First-principles data

Compound & Symmetry & System & Theory & Result \\
\hline
ordered Hf$_{0.25}$Zr$_{0.75}$O$_{2}$ & P$\bar{4}$m2 & (100)-plane biaxial strain: +1.5% & PBE & V/N 11.7 Å3/atom \\
ordered ScIn$_{0.5}$Ga$_{0.5}$Se$_{3}$ & R3 & (0001) biaxial strain, ε$_{∥}$ = +3%, ε$_{⊥}$ = 0 & r²SCAN & energy relative to the unstrained structure 20.48 meV atom⁻¹; average of the two in-plane principal stresses (tension taken as positive) 4.336 GPa \\